Calculated properties

Crystal	Symmetry	System	Theory	Remark	Surface energy σ [J m-2]
Co3 Fe2 Ga1 (10-10)	P-3m1	film thickness 10.3 Å	PET-OMat-S (machine-learned potential)	-	2.4
Al1 Cu2 (10-10)	P-3m1	film thickness 14.2 Å	HISS	doubtful: it includes the strain energy of another functional's geometry	1.8
Ni3 W1 Zn2 (110)	P4/mmm	film thickness 3.8 Å	vdW-DF-cx	doubtful: it includes the strain energy of another functional's geometry	2.4
Al1 Cu1 Pt1 Ti1 (110)	F-43m	film thickness 8.6 Å	r²SCAN+SOC	-	1.8